Computed values

transition-state theory on rev-vdW-DF2//r²SCAN+rVV10 predicts that the reaction Ta-O-H* + ZnEt2 → Ta-O-ZnEt* + C2H6 (next cycle's ligand exchange; following O-H* + TaCl5 → O-TaCl4* + HCl and then O-TaCl4* + H2O → O-TaCl3(OH)* + HCl and then O-TaCl3(OH)* + H2O → O-TaCl2(OH)2* + HCl and then O-TaCl2(OH)2* + H2O → O-TaCl(OH)3* + HCl and then O-TaCl(OH)3* + H2O → O-Ta(OH)4* + HCl; the grafted Ta is bonded to one O and one OH of the surface) on (101)-oriented alpha-cristobalite SiO₂ with a silanol number of 4.9 OH/nm2 (all single silanols) (1.63 nm² cell) (remark: r2SCAN+rVV10 missed its lab check on barriers) has a base-10 log of the elementary-step rate constant, in s⁻¹, from the adsorbed initial state at 400 °C of 11.0.